{"formula": "β-Ga2O3", "sg": "C2/m", "case": "Be on Ga's site next to In on Ga's site, charge -1, on the Ga site with 4 O at 1.84 to 1.87 Å and the Ga site with 6 O at 1.94 to 2.07 Å, atom: In with 6 O at 2.08 to 2.27 Å, part of the defect", "xc": "HSE06 ΔSCF on r2SCAN geometries", "remark": "such values missed their lab check, which had only other elements", "In 3d core-level shift with respect to In_Ga in the 0 charge state [eV]": -0.37}
{"formula": "amorphous ternary oxide containing indium and gallium in a mole ratio of 3 to 1", "case": "In atom (with a share of the trapped electrons; neighbours O at 2.14, 2.31, 2.31 and 2.45 Å; nearest metal In at 2.91 Å; 4.28 Å from the defect) at interstitial H (charge -1; as a hydroxyl; nearest metals Ga at 2.7 Å, Ga at 2.7 Å, In at 2.8 Å, In at 2.8 Å and Ga at 3.2 Å)", "xc": "r2SCAN ΔSCF", "remark": "not checked against measurements; a learned potential made the glass; metals trap two of the electrons, and in HSE06 such forms are almost never as stable as charge +1; includes a lasting rearrangement of the glass; without the cell's charged background, about 0.2 eV higher per unit of positive charge", "In 3d core-level binding energy shift relative to the In average in the defect-free film [eV]": -0.14}
{"formula": "In-Ga-Zn oxide (amorphous, 2:1:2 metal atomic ratio)", "case": "In atom (neighbours O at 2.18, 2.18, 2.19 and 2.22 Å; H at 1.89 and 2.10 Å; nearest metal Zn at 3.00 Å; 1.89 Å from the defect) at an O vacancy holding two H (charge 0; as two H on metals; the missing O was bonded to 3 In and 1 Zn; nearest metals In at 2.0 Å, Zn at 2.1 Å, In at 2.2 Å, In at 2.3 Å and Zn at 3.6 Å)", "xc": "LAK ΔSCF on r2SCAN geometries", "remark": "not checked against measurements; a learned potential made the glass", "In 3d core-level binding energy shift relative to the In average in the defect-free film [eV]": 0.15}
{"formula": "amorphous ternary oxide containing indium and zinc in a mole ratio of 5 to 1", "case": "In atom (with a share of the trapped electrons; neighbours O at 2.09, 2.14, 2.16 and 2.33 Å; nearest metal In at 2.95 Å; 2.38 Å from the defect) at an O vacancy holding one H (charge -1; as H on metal; the missing O was bonded to 3 In; nearest metals In at 1.8 Å, In at 2.1 Å, In at 2.4 Å, In at 3.4 Å and In at 3.6 Å)", "xc": "HSE06 ΔSCF on r2SCAN geometries", "remark": "not checked against measurements; a learned potential made the glass; it may ionize in a larger cell; metals trap two of the electrons, and in HSE06 such forms are almost never as stable as charge +1; without the cell's charged background, about 0.2 eV higher per unit of positive charge", "In 3d core-level binding energy shift relative to the In average in the defect-free film [eV]": -0.06}
{"formula": "In-Ga-Zn oxide (amorphous, 2:3:1 metal atomic ratio)", "case": "In atom (with a share of the trapped electrons; neighbours O at 2.14, 2.15, 2.18 and 2.19 Å; nearest metal Ga at 2.68 Å; 1.75 Å from the defect) at an O vacancy (charge 0; the missing O was bonded to 1 In and 2 Ga; nearest metals Ga at 1.6 Å, In at 1.7 Å, Ga at 2.2 Å, Zn at 2.9 Å and In at 3.1 Å)", "xc": "HSE06 ΔSCF on r2SCAN geometries", "remark": "not checked against measurements; a learned potential made the glass", "In 3d core-level binding energy shift relative to the In average in the defect-free film [eV]": -0.26}
{"formula": "amorphous ternary oxide containing indium and gallium in a mole ratio of 1 to 2", "case": "In atom (neighbours O at 2.05, 2.11, 2.18 and 2.23 Å; H at 1.71 Å; nearest metal Ga at 3.21 Å; 1.71 Å from the defect) at an O vacancy holding one H (charge -1; as H on metal; the missing O was bonded to 2 In and 1 Ga; nearest metals In at 1.6 Å, Ga at 1.8 Å, In at 2.5 Å, Ga at 3.1 Å and Ga at 3.3 Å)", "xc": "r2SCAN ΔSCF", "remark": "not checked against measurements; a learned potential made the glass; metals trap two of the electrons, and in HSE06 such forms are almost never as stable as charge +1; without the cell's charged background, about 0.2 eV higher per unit of positive charge", "In 3d core-level binding energy shift relative to the In average in the defect-free film [eV]": -0.65}
{"formula": "In-Ga-Zn oxide (amorphous, 10:1:1 metal atomic ratio)", "case": "In atom (neighbours O at 2.07, 2.10, 2.25, 2.25, 2.26 and 2.39 Å; nearest metal Zn at 3.14 Å), defect-free, quenched sample 7", "xc": "HSE06 ΔSCF on r2SCAN geometries", "remark": "not checked against measurements; a learned potential made the glass", "In 3d core-level binding energy shift relative to the In average in the defect-free film [eV]": 0.13}
{"formula": "In-Ga-Zn oxide (amorphous, 2:1:3 metal atomic ratio)", "case": "In atom (with a share of the trapped electrons; neighbours O at 2.10, 2.30, 2.30, 2.39 and 2.43 Å; nearest metal In at 2.73 Å; 1.76 Å from the defect) at an O vacancy with one H 2.2 Å away (charge -1; as H on metal; the missing O was bonded to 1 Ga and 2 Zn; the metals nearest to the vacant site are In at 1.6 Å, In at 1.8 Å, Ga at 2.5 Å, Zn at 2.6 Å and Zn at 3.2 Å)", "xc": "r2SCAN ΔSCF", "remark": "not checked against measurements; a learned potential made the glass; the structure isn't a minimum in HSE06; metals trap two of the electrons, and in HSE06 such forms are almost never as stable as charge +1; includes a lasting rearrangement of the glass; without the cell's charged background, about 0.2 eV higher per unit of positive charge", "In 3d core-level binding energy shift relative to the In average in the defect-free film [eV]": -0.23}
{"formula": "amorphous In-Ga-Zn oxide (In:Ga:Zn = 2:1:1)", "case": "In atom (neighbours O at 2.16, 2.18, 2.22, 2.24 and 2.37 Å; H at 1.77 Å; nearest metal Ga at 2.89 Å; 1.77 Å from the defect) at interstitial H (charge -1; as H on metal; nearest metals In at 1.8 Å, In at 2.7 Å, Zn at 2.8 Å, Zn at 2.9 Å and Zn at 3.5 Å)", "xc": "r2SCAN ΔSCF", "remark": "not checked against measurements; a learned potential made the glass; usually not the lowest form at this charge; without the cell's charged background, about 0.2 eV higher per unit of positive charge", "In 3d core-level binding energy shift relative to the In average in the defect-free film [eV]": -0.13}
{"formula": "amorphous ternary oxide containing indium and gallium in a mole ratio of 2 to 1", "case": "In atom (neighbours O at 2.16, 2.19, 2.24, 2.24 and 2.29 Å; H at 1.89 Å; nearest metal In at 3.29 Å; 1.89 Å from the defect) at an O vacancy holding one H (charge +1; as H on metal; the missing O was bonded to 4 In; nearest metals In at 2.0 Å, In at 2.2 Å, In at 2.3 Å, In at 2.6 Å and In at 3.6 Å)", "xc": "LAK ΔSCF on r2SCAN geometries", "remark": "not checked against measurements; a learned potential made the glass; without the cell's charged background, about 0.2 eV higher per unit of positive charge", "In 3d core-level binding energy shift relative to the In average in the defect-free film [eV]": 0.13}
{"formula": "amorphous ternary oxide containing indium and zinc in a mole ratio of 2 to 1", "case": "In atom (neighbours O at 2.11, 2.16, 2.17, 2.19, 2.22 and 2.25 Å; nearest metal In at 3.17 Å), defect-free, quenched sample 7", "xc": "LAK ΔSCF on r2SCAN geometries", "remark": "not checked against measurements; a learned potential made the glass", "In 3d core-level binding energy shift relative to the In average in the defect-free film [eV]": -0.33}
{"formula": "amorphous ternary oxide containing indium and gallium in a mole ratio of 1 to 1", "case": "In atom (with a share of the trapped electrons; neighbours O at 2.11, 2.14, 2.28, 2.29 and 2.47 Å; nearest metal Ga at 2.69 Å; 2.0 Å from the defect) at an O vacancy holding one H (charge -1; as H on metal; the missing O was bonded to 3 In and 1 Ga; nearest metals Ga at 1.7 Å, In at 2.0 Å, In at 2.4 Å, In at 2.7 Å and In at 2.9 Å)", "xc": "HSE06 ΔSCF on r2SCAN geometries", "remark": "not checked against measurements; a learned potential made the glass; the structure isn't a minimum in HSE06; it may ionize in a larger cell; metals trap two of the electrons, and in HSE06 such forms are almost never as stable as charge +1; without the cell's charged background, about 0.2 eV higher per unit of positive charge", "In 3d core-level binding energy shift relative to the In average in the defect-free film [eV]": -1.00}
{"formula": "non-crystalline HfO2 layer over a non-crystalline In2O3 underlayer", "case": "In atom (bonded to 5 O at 2.08 to 2.18 Å; 2.5 Å from the defect's centre; 1.3 Å into the amorphous In2O3 from the interface) at an O vacancy with 2 N in place of 2 O beside it (charge +6; 1.3 Å into the amorphous In2O3 from the interface) in a stack", "xc": "r2SCAN ΔSCF on HSE06 geometries", "remark": "atoms' shifts narrowly missed their lab check; one small model of the interface; includes a wider rearrangement of the stack; an unsure alignment; atoms move off their sites", "ΔBE(In 3d) vs. the interior mean of defect-free amorphous In2O3 [eV]": 0.33}
{"formula": "In-Ga-Zn oxide (amorphous, 1:3:6 metal atomic ratio)", "case": "In atom (neighbours O at 2.12, 2.14, 2.18 and 2.20 Å; H at 1.84 Å; nearest metal Zn at 3.24 Å; 1.84 Å from the defect) at an O vacancy holding two H (charge 0; as two H on metals; the missing O was bonded to 3 In and 1 Zn; nearest metals Zn at 2.3 Å, In at 2.3 Å, In at 2.4 Å, In at 2.5 Å and In at 3.0 Å)", "xc": "LAK ΔSCF on r2SCAN geometries", "remark": "not checked against measurements; a learned potential made the glass", "In 3d core-level binding energy shift relative to the In average in the defect-free film [eV]": 0.39}
{"formula": "amorphous In-Ga-Zn oxide (In:Ga:Zn = 4:2:3)", "case": "In atom (with a share of the trapped electrons; neighbours O at 2.09, 2.10 and 2.15 Å; nearest metal In at 2.88 Å; 1.86 Å from the defect) at an O vacancy with one H 2.8 Å away (charge -1; as H on metal; the missing O was bonded to 3 In; the metals nearest to the vacant site are In at 1.9 Å, In at 2.0 Å, In at 2.5 Å, In at 3.1 Å and In at 3.2 Å)", "xc": "LAK ΔSCF on r2SCAN geometries", "remark": "not checked against measurements; a learned potential made the glass; metals trap two of the electrons, and in HSE06 such forms are almost never as stable as charge +1; without the cell's charged background, about 0.2 eV higher per unit of positive charge", "In 3d core-level binding energy shift relative to the In average in the defect-free film [eV]": -0.38}
{"formula": "amorphous In-Ga-Zn oxide (In:Ga:Zn = 5:1:6)", "case": "In atom (neighbours O at 2.06, 2.15, 2.18 and 2.32 Å; H at 1.81 Å; nearest metal Zn at 3.10 Å; 1.81 Å from the defect) at an O vacancy with one H 2.5 Å away (charge -1; as H on metal; the missing O was bonded to 3 In; the metals nearest to the vacant site are In at 1.9 Å, In at 2.2 Å, In at 2.4 Å, In at 2.5 Å and Ga at 3.6 Å)", "xc": "HSE06 ΔSCF on r2SCAN geometries", "remark": "not checked against measurements; a learned potential made the glass; it may ionize in a larger cell; metals trap two of the electrons, and in HSE06 such forms are almost never as stable as charge +1; includes a lasting rearrangement of the glass; without the cell's charged background, about 0.2 eV higher per unit of positive charge", "In 3d core-level binding energy shift relative to the In average in the defect-free film [eV]": 0.23}